Computed values

Calculations on Ir3 Sb4 U3 (No. 220) with DFT (r2SCAN) (remark: the magnetic order is undecided) yield a largest atomic moment of 2.06 μB, a magnetisation of 0.12 T, a size of the spin polarisation at Fermi level of 11 % and a lead of parallel spins over the best other order of -46 meV per magnetic atom.
With r2SCAN+rVV10, we obtain for the (001) facet of Sc11 Se6 Te12 (No. 12) a work function of 6.6 eV.
With hybrid DFT (HSE06), we obtain for Na6Mg3Ge4Se12 (P2) a calculated least direct gap of 3.02 eV and a calculated band gap with spin-orbit coupling of 2.90 eV.
Calculations on Mn1 O14 Rb3 Rh2 Sn4 (No. 2) with hybrid DFT (HSE06) yield a calculated band gap of 3.0 eV.